Mn4NbW (P-3m1) was studied in DFT (PBEsol), where its cell volume per atom equals 12.3 A^3/atom. Within EAM (force field), AgAlCo2 (P-6m2) is found to have a cell volume per atom of 14.0 A^3/atom. Within PET-OMat-S (machine-learned potential), ordered Cs0.5Rb0.5Au (Amm2) is found to have a cell volume per atom of 40.1 A^3/atom. Within PET-OMAD-S (machine-learned potential), PbSn3TeSe3 (Amm2) is found to have a cell volume per atom of 28.3 A^3/atom. Within PET-OMat-S (machine-learned potential), distrontium cerate (Pbam) is found to have a cell volume per atom of 16.7 A^3/atom. Within DFT (PBEsol), Ni2Si4Ti3 (C2/m) is found to have a cell volume per atom of 13.3 A^3/atom. Within DFT (PBEsol), Fe3Ni5 (Cmmm) is found to have a cell volume per atom of 10.7 A^3/atom. Rb2MgIBr3 (C2/m) was studied in DFT (PBEsol), where its cell volume per atom equals 36.6 A^3/atom. Within EAM (force field), Al5Co2Ti (I4/mmm) (remark: doubtful: it relaxed to a cell whose proportions differ from the given one's by over 8%) is found to have a cell volume per atom of 15.3 A^3/atom. Au3Sn2 (Fdd2) was studied in PET-OMat-S (machine-learned potential), where its cell volume per atom equals 21.7 A^3/atom. ordered BaTe0.25Se0.75S (Cm) was studied in HSE06+D3, where its cell volume per atom equals 31.4 A^3/atom. Within DFT (PBEsol), HfN6Y5 (C2/m) is found to have a cell volume per atom of 13.7 A^3/atom. ordered Cd0.4Zn0.6Se (R3m) was studied in Stillinger-Weber (force field), where its cell volume per atom equals 24.6 A^3/atom. Within DFT (PBEsol), Ag3Co5 (Cmmm) is found to have a cell volume per atom of 12.8 A^3/atom. Within r2SCAN meta-GGA, HgTe3Zn2 (I-4m2) is found to have a cell volume per atom of 30.7 A^3/atom. Cr2MoN4V (P-6m2) was studied in r2SCAN meta-GGA, where its cell volume per atom equals 8.7 A^3/atom.